Calculations on cleavage through a sheet of Bi on Ir sites in the (111) plane of cubic iridium (Ir) [Fm-3m] (3.91 Bi per nm² or 1 per 4 primitive cells of the plane, neutral cell, cut between atomic planes 2.22 Å apart) with r2SCAN+rVV10 on r2SCAN geometries (remark: not checked against measurements) yield a change in the rigid work of separation per Bi atom (from the pure crystal's) of -2.22 eV, a peak traction (in rigid separation, estimated at r2SCAN's peak opening) of 32.7 GPa and a relative change in the peak traction (from the pure crystal's, estimated at r2SCAN's peak opening) of -27.5 %.